PBEsol run on Ti10Al3Sb3 (P-62m, no. 189) finished: average DOS within approximately ±0.4 eV of the Fermi level = 0.874 states/eV per atom
HSE12 run on Sc8AgGa2 (1 1 0) surface (C2/m, no. 12), 13.3-Å-thick slab finished: theoretical Eg = 0.00 eV
v2-sregTM run on Au4Ga3Sn3 (P3m1, no. 156), neutral Au on the Sn site (Au_{Sn}) (site 1 of 3), 40-atom supercell finished: average DOS within approximately ±0.4 eV of the Fermi level = 0.367 states/eV per atom
HSE03 run on ordered Sn0.5Ge0.5O2 (0 0 1) surface (Pmmm, no. 47), 9.8-Å-thick slab finished: theoretical Eg = 2.35 eV
r2SCAN run on Ga2AlAsTeS2 (Cm, no. 8) finished: elastic Debye temperature θD = 293.9 K
r2SCAN run on Hf3Ti3GeSi2 (P-62m), (10-10) surface, 12.1 Å film finished: electron work function = 3.89 eV
SCAN+rVV10 run on Hf2ZrTiS8 (P3m1), neutral S vacancy (site 6 of 8), 36-atom cell (remark: doubtful) finished: theoretical largest gap near EF = 0.802 eV
SOGGA run on La3Ag2Ga4 (0 1 0) surface (C2/m, no. 12), 9.2-Å-thick slab finished: electron work function = 3.44 eV
LDA run on Al3GaTeSeS2 (Pm) (remark: doubtful) finished: electron effective mass m* = 0.58 m_e
r2SCAN run on KSnH (1 0 0) surface (Ama2, no. 40), 7.0-Å-thick slab finished: IP = 2.63 eV
PET-MAD-S 1.6 (machine-learned potential) run on Ca2Cu3 (P-3m1, no. 164) finished: formation enthalpy = -0.07 eV/atom
HSE06 run on VMoRu (0 0 1) surface (P4/nmm, no. 129), 9.2-Å-thick slab finished: electron work function = 3.76 eV
PBEsol run on TbB6 (Pm-3m, no. 221) finished: a-axis length = 4.086 Å, mass per unit volume = 5.445 g cm⁻³, mean nearest-neighbour distance = 1.824 Å, minimum distance between any two atoms = 1.628 Å; vs observed: a = 4.102 Å (cubic, CsCl type), density 5.39 g/cm³
HSE06 run on Zr2WSi2 (1 0 0) surface (P4/mbm, no. 127), 13.3-Å-thick slab finished: average DOS within approximately ±0.2 eV of the Fermi level = 0.535 states/eV per atom
PBEsol run on La4AuBr5 (C2/m), (010) surface, 4.1 Å film finished: electron work function = 2.94 eV
SevenNet-0 (machine-learned potential) run on Hf2IrAl8 (P4/mmm, no. 123), neutral interstitial C atom (C_{i}), pure-element reservoirs, 33-atom supercell finished: energy of formation = 0.90 eV
r2SCAN run on Hf4ZrSTe9, neutral Te vacancy defect (Vac_{Te}) (site 7 of 9) in a sheet, 30-atom supercell (remark: doubtful) finished: electron work function = 4.64 eV
PBEsol run on Hf2TiN3 (1 0 0) surface (P21/m, no. 11), 16.2-Å-thick slab finished: average DOS within approximately ±0.2 eV of the Fermi level = 0.414 states/eV per atom
PBEsol+DMFT run on CoNiCu2 (11-20) surface (R-3m, no. 166), 3.7-Å-thick slab finished: maximum PM-phase persistent d-shell moment = 1.492 Bohr magnetons, largest instantaneous d-shell moment m_inst = 1.804 Bohr magnetons, quasiparticle mass enhancement factor m*/mb = 4.572
r2SCAN run on Hf3PdCoCuAl3 (P-6, no. 174) finished: a-axis length = 7.044 Å, lattice parameter c = 3.373 Å, mass per unit volume = 9.684 g cm⁻³, mean nearest-neighbour distance = 2.556 Å, average bond length from Pd to its 9 closest atoms = 2.770 Å
PBEsol run on CuGa2AsSe2 (Cmc21, no. 36) finished: mean atomic volume = 22.2 Å³/atom
PBEsol run on Ag3Au3Cu (Imm2, no. 44) (remark: doubtful: the cell and its end members may not have kept one structure) finished: Ag6Cu–Au6Cu mixing energy (Immm endmembers as reference) = -37.22 meV per atom
LDA run on ordered Sn0.0625Ge0.125Si0.8125 (Cm, no. 8), neutral Si on the Ge site (Si_{Ge}) (next to 1 Ge, 2 Si and 1 Sn), 32-atom supercell finished: theoretical energy gap between occupied and unoccupied states = 0.135 eV
HSE06 run on Ni2CuSn4 (10-11) surface (R-3m, no. 166), 7.1-Å-thick slab finished: average DOS within approximately ±0.2 eV of the Fermi level = 0.368 states/eV per atom